Calculated properties

| formula | functional | result |
|---|---|---|
| O/Ru(1 ML)/Ir/Rh(111) (ε = +2%) | the mean of r2SCAN and BEEF-vdW | adsorption energy of atomic oxygen at 1/4 monolayer coverage -2.95 eV; E$_{ads}$(O) from 1/4 to 1/2 ML -2.38 eV; adsorption energy of oxygen on increasing the coverage from 1/2 to 1 ML -1.87 eV; work function change at 1/4 ML 0.22 eV; O–surface stretching frequency at 1/4 ML 478 cm-1; energy to exchange the top two layers with adsorbed oxygen 0.33 eV/atom |
| Σ9(221) grain boundary in Cu with substitutional S at the tight site | LDA (VASP, on a learned potential's structure, mesh ang: 48) | grain boundary segregation energy per defect -0.55 eV |
| H hopping along As(for O)-Si⁴⁺-CH2(for O) in amorphous SiO2, model D (around 4: Si-O-Si 112° and 128°) | HSE06 | defect formation energy E$_{form}$, taking the atom in crystalline silicon as the reference -2.68 eV |
| As jump along Si⁺–Si²⁺–O in SiO$_{2}$/Si(110) interface model C at a strain of -1.2% (entry 38, d(Si–Si) = 2.36 Å, ∠Si–O–Si = 139°) | HSE06 | site energy difference (final site minus initial site) 0.580 eV |
| O/Pd(1 ML)/Ru(0001) (ε = +0.8%) | the mean of r2SCAN and BEEF-vdW | adsorption energy of atomic oxygen at 1/4 monolayer coverage -0.77 eV; E$_{ads}$(O) from 1/4 to 1/2 ML -0.19 eV; adsorption energy of oxygen on increasing the coverage from 1/2 to 1 ML 1.06 eV; work function change at 1/4 ML 0.96 eV; O–surface stretching frequency at 1/4 ML 450 cm-1; energy to exchange the top two layers with adsorbed oxygen -0.091 eV/atom |
| Se atom diffusing along Si⁰–Si²⁺–O at the interface of SiO$_{2}$ with (001)-oriented Si (model A, entry no. 30, Si–Si length 2.39 Å, Si–O–Si angle 141°) | HSE06 | defect formation energy E$_{form}$, taking the atom in crystalline silicon as the reference -0.31 eV; site energy difference (final site minus initial site) 0.950 eV; migration energy 2.04 eV |
| O$_{2}$ on -2%-strained Rh(111) at an oxygen coverage of 3/8 ML (oxygen adjacent to the pair) | the mean of r2SCAN and BEEF-vdW | activation barrier for dissociation of O$_{2}$ 0.46 eV; dissociative adsorption energy of O$_{2}$ -1.57 eV; initial work function before O$_{2}$ adsorbs 6.24 eV |
| copper Σ11(113) boundary hosting carbon in interstitial void no. 2 | r2SCAN | GB excess volume 0.715 Å; specific resistance γ$_{R}$ 0.824 fΩ m² |